Within B3LYP-D4/C-PCM, TS2 for Zr–O bond cleavage in Zr(OH)₃-OZr(OH)₃ (ZrO₂ cluster model) by aqueous HF₂⁻ (2 further explicit waters, etchant at 1 mol/L, a path on which the metal first binds the new group; at this point: Zr-F forms) is found to have a distance between the central Zr and the leaving O of 1.928 angstrom, an absolute value of the imaginary frequency of 87 cm^-1, a forming Zr–F bond distance of 3.088 angstrom and an angle between the incoming and leaving groups at the reaction center of 79 deg.